First-principles data

Crystal & Space group & Case & Theory & Remark & Result \\
\hline
Sn$_2$NiMgO$_6$ & #146 & ferromagnetic & DFT-HSE06 & - & maximum spin magnetic moment on a single atom 1.737 Bohr magnetons \\
TlCrO2Cl2 & Pmm2 & spins alternating (100) planes & r²SCAN+rVV10 & - & maximum spin magnetic moment on a single atom 2.599 Bohr magnetons; E − E(FM start) 4.88 meV per Cr atom \\
PdCoSrO$_6$ & #162 & +2% strain along [0001], no Poisson relaxation & DFT-PBEsol & - & maximum spin magnetic moment on a single atom 1.135 Bohr magnetons; uniaxial normal stress (compression negative) 2.229 GPa \\
Ti3Se4 & C2/m & - & r²SCAN-L & doubtful & maximum spin magnetic moment on a single atom 0.551 Bohr magnetons \\
Ni$_5$Ba$_6$O$_{15}$ & #155 & - & SCAN+rVV10 & - & maximum spin magnetic moment on a single atom 1.647 Bohr magnetons \\
TiCaF$_5$ & #15 & - & DFT-HSE06 & - & maximum spin magnetic moment on a single atom 0.762 Bohr magnetons \\
CoCdMgAs$_2$O$_8$ & #1 & - & r²SCANh & - & maximum spin magnetic moment on a single atom 2.731 Bohr magnetons \\
CrSbF$_6$ & #148 & - & DFT-HSE06 & doubtful: it relaxed to a cell whose proportions differ from the given one's by over 8% & maximum spin magnetic moment on a single atom 2.876 Bohr magnetons \\